DFT results

| Compound | Symmetry | Functional | Result |
|---|---|---|---|
| B₂AsSb | P4̄m2, no. 115 | DFT-PBEsol | density 5.764 g/cm³; mean distance to the nearest neighbour 2.141 Å; lattice constant a 3.538 Å; lattice constant c 5.025 Å; mean distance from the B site to its 4 nearest neighbours 2.171 Å |
| Hf₃SrO₆ | P4/mmm, no. 123 | PBEsol+U | volume 13 Å³ per atom |